Calculated properties

NbNi2 (space group Immm)
functional: MS-PBEl
mean atomic volume: 13 Å³ per atom

rhombohedral GaYO3 (space group R3c)
functional: LDA
bulk modulus: 177 GPa

TeSe3O (space group P1), -2% biaxial strain in the (010) plane
functional: HSE06
min. optical phonon freq. at Γ (imag. as negative): 33.49 cm^-1

orthorhombic Zn2Ca2Ba (space group Cmmm)
functional: HSE06
formation energy: -0.2 eV/atom

trigonal RhKTe2 (space group P-3m1)
functional: SCAN+rVV10
electron band mass: 0.27 m₀

trigonal WSTe (space group P-3m1), +2.4% biaxial strain in the (0001) plane
functional: HSE06+D3(BJ)
calculated direct band gap: 1.643 eV

LuAgO (space group P4/nmm)
functional: MACE-MPA-0 (machine-learned potential)
mean atomic volume: 17 Å³ per atom

monoclinic GaTlK2Se6 (space group Cm)
functional: HSE06
formation energy: -0.5 eV/atom